Q: What does RPBE give for Hf3GeO8 (Pca21) (compare: mixture)?
A: The volume in RPBE is 11.95 Å³ per atom and the formation energy in RPBE is -2.777 eV per atom.

Task: estimate the RPBE result for NaLi(N3)2 (C2/m, monoclinic) (compare: mixture).
Answer: volume in RPBE 14.47 Å³ per atom and formation energy in RPBE 0.027 eV per atom

Q: What does RPBE give for yttrium rhodium platinum silicide (Y2Rh3PtSi4) (Ibam, orthorhombic) (compare: mixture)?
A: The volume in RPBE is 16.91 Å³ per atom and the formation energy in RPBE is -1.080 eV per atom.

Task: estimate the RPBE result for yttrium indium arsenide (Y2InAs) (Cmcm, orthorhombic) (compare: mixture).
Answer: volume in RPBE 27.39 Å³ per atom and formation energy in RPBE -0.952 eV per atom